DFT results

compound  symmetry  case  functional  result
C40 Si$_{2}$Ti  P6$_{2}$22, no. 180  (10-10)-plane biaxial strain: +2%  r2SCAN+D3(BJ)  density of states within about 0.2 eV of the Fermi energy 0.376 states/eV per atom; strain energy E$_{s}$ 13.81 meV atom⁻¹; mean in-plane stress (negative in compression) 7.848 GPa
Ti2WAl2  C2/m  -2.4% biaxial strain in the (001) plane  HSE  density of states within about 0.2 eV of the Fermi energy 0.456 states/eV per atom; strain energy E$_{s}$ 17.55 meV atom⁻¹; mean in-plane stress (negative in compression) -7.183 GPa
Co$_{4}$Rh$_{4}$W  Cm, no. 8  (100)-plane biaxial strain: +1%  HSE12  density of states within about 0.2 eV of the Fermi energy 0.369 states/eV per atom; electron spin polarization in an energy window around E$_{F}$ -34.97 %; largest on-site spin moment 2.341 μB
CdIn$_{6}$Sr$_{2}$  P-3m1, no. 164  -  r2SCAN+rVV10+SOC  density of states within about 0.2 eV of the Fermi energy 0.405 states/eV per atom
Lu$_{2}$N$_{2}$P  I4/mmm, no. 139  -  BEEF-vdW  density of states within about 0.2 eV of the Fermi energy 0.415 states/eV per atom
CoGa$_{2}$SrZn  P4/mmm, no. 123  -  HSE  density of states within about 0.2 eV of the Fermi energy 0.537 states/eV per atom
NbS$_{5}$TeW$_{2}$  Cm, no. 8  (010)-plane biaxial strain: -0.5%  r2SCAN+D3(BJ)  density of states within about 0.2 eV of the Fermi energy 0.331 states/eV per atom; strain energy E$_{s}$ 0.493 meV atom⁻¹; mean in-plane stress (negative in compression) -0.652 GPa
Ag$_{3}$Cu$_{5}$  Cm, no. 8  -  GGA-PBEsol  density of states within about 0.2 eV of the Fermi energy 0.279 states/eV per atom
tetragonal BMo  -  pressurized to 10 GPa  HSE  density of states within about 0.2 eV of the Fermi energy 0.244 states/eV per atom
Cu$_{3}$Ni$_{4}$  I4/mmm, no. 139  (001)-plane biaxial strain: +1.5%  HISS  density of states within about 0.2 eV of the Fermi energy 0.275 states/eV per atom; electron spin polarization in an energy window around E$_{F}$ -35.81 %; largest on-site spin moment 0.804 μB
NbRu$_{2}$Zn  Fm-3m, no. 225  -  vdW-DF-cx  density of states within about 0.2 eV of the Fermi energy 0.869 states/eV per atom; average electron speed at the Fermi level 3.571 10⁵ m/s; Voigt–Reuss–Hill shear modulus 89.03 GPa; Hill-averaged Young's modulus 237.8 GPa; second-order elastic constant C$_{11}$ 315.6 GPa; second-order elastic constant C$_{12}$ 203.1 GPa
CoIr$_{5}$Ta$_{2}$  Amm2, no. 38  (001)-plane biaxial strain: +1%  HSE  density of states within about 0.2 eV of the Fermi energy 0.267 states/eV per atom
Co$_{4}$MgZn$_{3}$  P4/mmm, no. 123  -  optB86b-vdW  density of states within about 0.2 eV of the Fermi energy 1.519 states/eV per atom; electron spin polarization in an energy window around E$_{F}$ -77.26 %; largest on-site spin moment 1.175 μB
NbS$_{2}$  R-3m, no. 166  ε = -3% along [11-20], all other strain components zero  GFN1-xTB (tight binding)  density of states within about 0.2 eV of the Fermi energy 1.034 states/eV per atom; average electron speed at the Fermi level 2.170 10⁵ m/s; strain energy E$_{s}$ 3.638 meV atom⁻¹; σ (uniaxial, tension positive) -2.703 GPa
GaNTi$_{2}$  P6$_{3}$/mmc, no. 194  under uniaxial strain of +0.75% in the [0001] direction  DFT-LDA  density of states within about 0.2 eV of the Fermi energy 0.417 states/eV per atom
B$_{2}$Ta$_{3}$  P4/mbm, no. 127  -  HSE  density of states within about 0.2 eV of the Fermi energy 0.211 states/eV per atom; Voigt–Reuss–Hill shear modulus 207.2 GPa; Hill-averaged Young's modulus 497.5 GPa; second-order elastic constant C$_{11}$ 582.6 GPa; second-order elastic constant C$_{12}$ 116.6 GPa; second-order elastic constant C$_{13}$ 148.4 GPa
Ca$_{3}$HgZn$_{3}$  Imm2, no. 44  -  WC  density of states within about 0.2 eV of the Fermi energy 0.713 states/eV per atom
AsSb  P6$_{3}$mc, no. 186  -  r2SCAN+rVV10  density of states within about 0.2 eV of the Fermi energy 0.345 states/eV per atom; average electron speed at the Fermi level 4.407 10⁵ m/s; relative energy vs. the C2/m polymorph 204.1 meV atom⁻¹
HfTa  Pm-3m, no. 221  (001)-plane biaxial strain: -2.25%, cell clamped out of plane  HSEsol  density of states within about 0.2 eV of the Fermi energy 1.482 states/eV per atom; average electron speed at the Fermi level 5.147 10⁵ m/s; strain energy E$_{s}$ 17.46 meV atom⁻¹; mean in-plane stress (negative in compression) -7.759 GPa
AlTa$_{5}$  C2/m, no. 12  pressurized to 3 GPa  HISS  density of states within about 0.2 eV of the Fermi energy 0.483 states/eV per atom
AsSb$_{5}$  Cm, no. 8  (001)-plane biaxial strain: -2.4%  rev-vdW-DF2  density of states within about 0.2 eV of the Fermi energy 0.173 states/eV per atom; strain energy E$_{s}$ 5.039 meV atom⁻¹; mean in-plane stress (negative in compression) -0.995 GPa
RuNi3Al4  P4/mmm  -  rev-vdW-DF2  density of states within about 0.2 eV of the Fermi energy 0.374 states/eV per atom
Fe$_{4}$Ni$_{3}$  I4/mmm, no. 139  -  GAM  density of states within about 0.2 eV of the Fermi energy 0.981 states/eV per atom; electron spin polarization in an energy window around E$_{F}$ -71.59 %; largest on-site spin moment 2.862 μB
MnRuSi4  P4/mmm  on the lattice of MnFeSi4  EV93  density of states within about 0.2 eV of the Fermi energy 0.479 states/eV per atom